Compound & Case & Theory & Remark & E$_{B}$(Al 2p3/2) (adsorbate-free surface E$_{vac}$ = 0, calibrated to one experimental line) [eV] \\
\hline
a-Al$_{2}$O$_{3}$ (7.2 F/nm²) & surface Al atom (bonded to F and 3 O; 1.6 Å below the adsorbate-free surface's top heavy atom) beside intact adsorbed AlMe3, coverage 0.90 per nm² & HSE06 ΔSCF on r2SCAN+rVV10 geometries & its lab check passed, but had no case like this; one small patch, and a learned potential made the glass; the surface is metastable, as it has a lower form; partly dissociated, with a bond stretched by over 18%; its calibration, in a metal, may not carry over; at best metastable, as a reacted form is lower; a bond of the surface opens & 81.15 \\